DFT results

When a Si atom (bonded to 4 C at 1.78 to 1.93 Å; 1.8 Å from the defect's centre; 1.3 Å into the 4H-SiC from the interface at the C face (000-1) of 4H-SiC) at a C dangling bond (backed by three Si) (charge -1; 0.8 Å into the 4H-SiC from the interface at the C face (000-1) of 4H-SiC) in a stack of SiO2 on the polar faces of 4H-SiC (model 3) is calculated with HSE06 ΔSCF (remark: atoms' shifts narrowly missed their lab check; one small model of the interface; the frozen core made Si's shifts 12% too large in test molecules), the Si 2p core-level shift relative to the same atom in the defect-free structure is -1.03 eV.
When an O atom (bonded to 1 In and 2 Zn; 3.43 Å from the defect) at an O vacancy (charge 0; the missing O was bonded to 2 In and 1 Zn; nearest metals In at 2.1 Å, In at 2.2 Å, Zn at 2.5 Å, Zn at 2.8 Å and Zn at 3.6 Å) in amorphous InGaZnO4 with a low mass density of 4.75 g cm⁻³ is calculated with LAK on r2SCAN geometries (remark: such values missed their lab check; a learned potential made the glass), the ¹⁷O quadrupolar coupling constant C_Q is 4.88 MHz.
We ran r2SCAN+rVV10//rev-vdW-DF2 on the reaction SiHBr3* → SiHBr2* + Br* on Mo(321) (remark: the same calculation in rev-vdW-DF2 missed its lab check; it probably has a faster way to split; no saddle, as the path falls straight to the products; a reactant or product has no intact minimum; further bonds break past the saddle) and found that its barrier along the proposed path, relative to the gas-phase reactant is -3.15 eV.
When the reaction O-H* + O-Hf(NEtMe)3* → (O)2Hf(NEtMe)2* + HNEtMe (later ligand exchange; following O-H* + Hf(NEtMe)4 → O-Hf(NEtMe)3* + HNEtMe; the grafted Hf is bonded to one O of the surface) on Si(100)-(2×1) with one OH and one H per dimer, all OH on the same side of the dimer row (surface supercell of 1.18 nm²) is calculated with r2SCAN+rVV10 (remark: may be largely strain), the ZPE correction to the reaction energy, with separated products as the final state is 0.05 eV.